Computed values

Crystal	Symmetry	System	Method	Result
Cd3ZnS2Te2	P3m1	at 4.5 GPa	r2SCAN	softest optical mode frequency at q = 0 (negative if unstable) 15.68 1/cm
CrSnO2	P63/mmc	-0.75% biaxial strain in the (11-20) plane	PBEsol	softest optical mode frequency at q = 0 (negative if unstable) 33.55 1/cm
Sc2 Sn1	P6₃/mmc	-	vdW-DF-cx	softest optical mode frequency at q = 0 (negative if unstable) 69.55 1/cm
Ga3AlP3Sb	Amm2	-	PBEsol	softest optical mode frequency at q = 0 (negative if unstable) 49.74 1/cm; κl,avg (300 K) 23.14 W/mK; average lattice thermal conductivity of the isotopically pure crystal at 300 K 23.79 W/mK
ordered Cd₀.₇₅Zn₀.₂₅Se₀.₂₅Te₀.₇₅	Cm	-	MACE-MPA-0 (machine-learned potential)	softest optical mode frequency at q = 0 (negative if unstable) 29.23 1/cm
ordered Rb₀.₅Na₀.₅NbO₃	Pm	in the KNaNb₂O₆ lattice	r2SCAN	softest optical mode frequency at q = 0 (negative if unstable) 45.71 1/cm; average high-frequency dielectric constant 4.931; directionally averaged long-wavelength refractive index 2.221
Pb2F2ClBr	P4mm	-	r2SCAN	softest optical mode frequency at q = 0 (negative if unstable) 39.50 1/cm
dhcp Pd	-	-1.6% strain applied along the [112̄0] axis	MACE-MPA-0 (machine-learned potential)	softest optical mode frequency at q = 0 (negative if unstable) 52.59 1/cm
Bi1 Zn1 Zr1	I4/mmm	-	PET-OMat-S (machine-learned potential)	softest optical mode frequency at q = 0 (negative if unstable) 58.82 1/cm
alpha-V2O5	Pmmn	+3% uniaxial strain along [010]	PBEsol	softest optical mode frequency at q = 0 (negative if unstable) 66.47 1/cm
Ba2 Cu1 O3	Immm	(001) in-plane biaxial strain of +1.5%, no out-of-plane cell relaxation	r2SCAN	softest optical mode frequency at q = 0 (negative if unstable) 85.68 1/cm
Ge1 Ni2 Pd1 Pt1 Si1	P4mm	-0.8% strain applied along the [110] axis	MACE-MPA-0 (machine-learned potential)	softest optical mode frequency at q = 0 (negative if unstable) 82.34 1/cm